Crystal	Space group	Theory	Remark	Result
CaGeNaNd3S4	Cm, #8	HSE06	4f levels left out	theoretical direct band gap 0.57 eV; theoretical band gap with SOC 0.52 eV
boron monoselenide	P63mc, #186	HSE06+D3	-	theoretical direct band gap 3.57 eV; theoretical band gap with SOC 2.45 eV; calculated density 4.82 g/cc; energy relative to competing phases 12 meV per atom